Computed values

rhombohedral VTa$_{3}$NbC$_{5}$ (R3m), Ta-site Mo (site 3 of 3), 16.7% Mo
functional: PBEsol
density of states within about 0.4 eV of the Fermi level: 0.404 states/eV per atom

TaNb2MoS8 (Pmm2), neutral S vacancy (site 2 of 4), 24-atom cell
functional: rVV10
density of states within about 0.4 eV of the Fermi level: 0.474 states/eV per atom

Sr3Ga3Al2 (P21/m), neutral Al vacancy, 32-atom cell
functional: HSE06
density of states within about 0.4 eV of the Fermi level: 0.355 states/eV per atom

tetragonal MgTi$_{2}$Pt$_{2}$ (P4/mbm), neutral antisite Mg on the Ti sublattice, 30-atom cell
functional: PBEsol
density of states within about 0.4 eV of the Fermi level: 0.795 states/eV per atom